First-principles data

Q: What does r²SCAN give for trigonal Ba<sub>3</sub>S<sub>2</sub>Se [P-3m1, No. 164] (remark: without LO-TO splitting)?
A: The maximum zone-center phonon frequency (no LO-TO splitting) is 231 cm⁻¹.

Task: estimate the HSE06 result for rhombohedral Pd<sub>3</sub>Al [R-3m, No. 166].
Answer: average volume per atom 14.5 Å3/atom

Task: estimate the r²SCAN result for orthorhombic InLa<sub>2</sub>Si<sub>2</sub> [Immm, No. 71].
Answer: DOS within ~0.2 eV of E<sub>F</sub> 0.573 states/eV per atom, free-carrier plasma energy averaged over all directions 3.396 eV and (ρλ)_avg over directions 21.38 10⁻¹⁶ Ω m²

Q: What does HSE06 give for monoclinic Mn<sub>2</sub>Mg<sub>2</sub>S<sub>3</sub>Te [Pm, No. 6]?
A: The magnetic moment is 0.00 μ_B/atom.